First-principles data

An O atom (bonded to 2 In and 1 Ga; to 3 In and 1 Ga without the defect; 3.07 Å from the defect) at interstitial H (charge -1; as a hydroxyl; nearest metals Ga at 2.4 Å, In at 2.5 Å, In at 2.7 Å, In at 2.9 Å and In at 3.0 Å) in non-crystalline In-Ga oxide of metal composition In:Ga = 2:1 was studied in LAK on r2SCAN geometries (remark: such values missed their lab check; a learned potential made the glass; the structure isn't a minimum in HSE06; it may ionize in a larger cell; metals trap two of the electrons, and in HSE06 such forms are almost never as stable as charge +1), where its C_Q(¹⁷O) equals 3.73 MHz. Within r2SCAN with semicore states, an O atom (bonded to 1 In and 2 Ga at 1.87 to 2.18 Å) in amorphous In-Ga oxide (In:Ga = 1:2) (defect-free, quenched sample 7) (remark: such values missed their lab check; a learned potential made the glass) is found to have a C_Q(¹⁷O) of 5.99 MHz. An O atom (bonded to 2 Ga and 1 Zn; 3.22 Å from the defect) at an O vacancy (charge 0; the missing O was bonded to 1 In, 1 Ga and 1 Zn; nearest metals Zn at 1.5 Å, Ga at 1.7 Å, In at 2.5 Å, In at 3.1 Å and Ga at 3.4 Å) in amorphous phase of In-Ga-Zn-O with 3:2:1 cation stoichiometry was studied in LAK on r2SCAN geometries (remark: such values missed their lab check; a learned potential made the glass), where its C_Q(¹⁷O) equals 3.88 MHz. Within LAK on r2SCAN geometries, an O atom (bonded to 2 Ga and 1 Zn; 3.42 Å from the defect) at an O vacancy holding two H (charge 0; as two H on metals; the missing O was bonded to 2 Ga and 1 Zn; nearest metals Ga at 1.8 Å, Ga at 2.4 Å, Zn at 2.6 Å, Ga at 3.0 Å and Ga at 3.6 Å) in amorphous phase of In-Ga-Zn-O with 1:4:1 cation stoichiometry (remark: such values missed their lab check; a learned potential made the glass; includes a lasting rearrangement of the glass) is found to have a C_Q(¹⁷O) of 4.77 MHz. Within r²SCAN, an O atom (bonded to 1 In, 1 Ga and 1 Zn; 3.34 Å from the defect) at an O vacancy holding one H (charge -1; as H on metal; the missing O was bonded to 1 In and 2 Ga; nearest metals Ga at 1.7 Å, In at 1.8 Å, Ga at 2.1 Å, Ga at 3.0 Å and Ga at 3.5 Å) in amorphous phase of In-Ga-Zn-O with 2:3:1 cation stoichiometry (remark: such values missed their lab check; a learned potential made the glass; the structure isn't a minimum in HSE06; metals trap two of the electrons, and in HSE06 such forms are almost never as stable as charge +1; includes a lasting rearrangement of the glass) is found to have a C_Q(¹⁷O) of 4.74 MHz and an EFG tensor asymmetry of 0.72. An O atom (bonded to 3 Ga; to 2 Ga and 1 Zn without the defect; 1.64 Å from the defect) at an O vacancy with one H 3.9 Å away (charge -1; as H on metal; the missing O was bonded to 2 Ga and 1 Zn; the metals nearest to the vacant site are Ga at 1.3 Å, Ga at 2.1 Å, In at 2.1 Å, Ga at 3.3 Å and Ga at 3.4 Å) in amorphous phase of In-Ga-Zn-O with 1:2:1 cation stoichiometry was studied in LAK on r2SCAN geometries (remark: such values missed their lab check; a learned potential made the glass; metals trap two of the electrons, and in HSE06 such forms are almost never as stable as charge +1), where its C_Q(¹⁷O) equals 5.80 MHz. An O atom (bonded to 2 Ga and 1 Zn; 3.91 Å from the defect) at interstitial H (charge -1; as H on metal; nearest metals Zn at 1.7 Å, Ga at 1.7 Å, Zn at 2.8 Å, Ga at 3.1 Å and Ga at 3.1 Å) in non-crystalline Ga-Zn oxide of metal composition Ga:Zn = 5:1 was studied in LAK on r2SCAN geometries (remark: such values missed their lab check; a learned potential made the glass; usually not the lowest form at this charge), where its C_Q(¹⁷O) equals 5.35 MHz. Within LAK on r2SCAN geometries, an O atom (bonded to 2 In and 1 Ga; 3.73 Å from the defect) at interstitial H (charge +1; as a hydroxyl; nearest metals Ga at 2.4 Å, Ga at 2.5 Å, Ga at 2.5 Å, Ga at 2.6 Å and In at 3.2 Å) in amorphous In-Ga oxide (In:Ga = 1:1) (remark: such values missed their lab check; a learned potential made the glass) is found to have a C_Q(¹⁷O) of 5.02 MHz. An O atom (bonded to 3 In and 1 Ga; 2.59 Å from the defect) at interstitial H (charge -1; as H on metal; nearest metals In at 1.8 Å, In at 2.3 Å, Ga at 2.4 Å, Ga at 2.6 Å and Ga at 2.9 Å) in non-crystalline In-Ga oxide of metal composition In:Ga = 3:1 was studied in LAK on r2SCAN geometries (remark: such values missed their lab check; a learned potential made the glass; it may ionize in a larger cell; usually not the lowest form at this charge), where its C_Q(¹⁷O) equals -2.05 MHz. Within LAK on r2SCAN geometries, an O atom (neighbours Ga at 1.93 Å (which has 5 O), Ga at 1.95 Å (4 O), Zn at 2.01 Å (4 O), Zn at 2.22 Å (4 O); 2.64 Å from the defect) at an O vacancy (charge 0; the missing O was bonded to 1 Ga and 3 Zn; nearest metals Zn at 1.4 Å, Zn at 1.8 Å, Zn at 2.1 Å, Ga at 2.2 Å and Ga at 3.5 Å) in non-crystalline Ga-Zn oxide of metal composition Ga:Zn = 1:1 (remark: such values missed their lab check; a learned potential made the glass) is found to have a C_Q(¹⁷O) of -2.31 MHz and an EFG tensor asymmetry of 0.68. Within HSE06 on r2SCAN geometries, an O atom (bonded to 3 Ga; 3.75 Å from the defect) at interstitial H (charge +1; as a hydroxyl; nearest metals Ga at 2.5 Å, In at 2.6 Å, Ga at 2.6 Å, In at 2.6 Å and Ga at 2.7 Å) in amorphous In-Ga oxide (In:Ga = 1:5) (remark: such values missed their lab check; a learned potential made the glass) is found to have a C_Q(¹⁷O) of 4.57 MHz. An O atom (bonded to 3 In; to 4 In without the defect; 2.35 Å from the defect) at an O vacancy holding two H (charge 0; as two H on metals; the missing O was bonded to 4 In; nearest metals In at 2.1 Å, In at 2.3 Å, In at 2.4 Å, In at 2.8 Å and Zn at 3.7 Å) in amorphous In-Zn oxide (In:Zn = 2:1) was studied in LAK on r2SCAN geometries (remark: such values missed their lab check; a learned potential made the glass), where its C_Q(¹⁷O) equals 4.88 MHz.